F⁺ fragment ion production via e⁻ + AsFCl → AsCl + F⁺ + 2e⁻ in the gas phase by B2GP-PLYP-D3(BJ)//ωB97X-D3(BJ) (remark: not checked against measurements) => thermodynamic threshold (T = 0 K) 21.69 eV
I⁻ + SeI⁺ ion-pair channel of gas-phase SeI2 under electron impact by ωB97M-V//ωB97X-D3(BJ) (remark: not checked against measurements) => thermodynamic threshold (T = 0 K) 7.32 eV
the gas-phase ion-pair formation e⁻ + OsMe → Os⁺ + CH3⁻ + e⁻ by PBE0-D3(BJ)//ωB97X-D3(BJ) (remark: not checked against measurements) => thermodynamic threshold (T = 0 K) 10.87 eV
dissociative attachment process e + HfCl4 → Cl + HfCl3⁻ in the gas phase by CCSD(T)//ωB97X-D3(BJ) (remark: not checked against measurements) => thermodynamic threshold (T = 0 K) 3.75 eV